Calculated properties

RPBE predicts that CrB-type ScSi has a V/N of 18.6 Å³ per atom. PBE+D3 gives PdH (Fm-3m) an isotropic shear modulus of 47.4 GPa, an isotropic modulus of elasticity E of 131 GPa, a ν (polycrystalline) of 0.386, an elastic stiffness coefficient c11 of 229 GPa, an elastic stiffness coefficient c12 of 173 GPa and an elastic stiffness coefficient c13 of 173 GPa.